DFT results

| formula | symmetry | case | functional | average distance from each atom to its closest neighbor [Å] | height difference between the highest and lowest nuclei in the film [Å] | minimum interatomic distance [Å] |
|---|---|---|---|---|---|---|
| TlSe | I4/mcm | (101) surface, 5.2 Å film | DFT-LDA | 2.763 | 4.178 | 2.639 |
| TaP2 | C2/m | (100) surface, 11.6 Å film | DFT (PBEsol) | 2.411 | 9.942 | 2.206 |